Simulation summary

- Rh$_4$AuCd$_3$ (P4/mmm): PET-OMat-S (machine-learned potential) elastic constant C44 95.44 GPa, Poisson's ratio (Hill average) 0.379, longitudinal speed of sound in a polycrystal 4.073 km/s, transverse speed of sound in a polycrystal 1.796 km/s, elastic Debye temperature 236.1 K
- α-Zn2V2O7 (C2/c): DFT-HSE06 (remark: doubtful: it includes the strain energy of another functional's geometry) formation energy -2.14 eV/atom
- C2Cl4N3As (Cmcm): HSE06+D3(BJ) computed smallest direct gap 4.228 eV
- AlTi$_2$BiO$_6$ (I4mm): WC density of states within about 0.2 eV of the Fermi level 0.306 states/eV per atom, spin polarisation near the Fermi level 55.47 %, largest spin moment on one atom 0.852 μB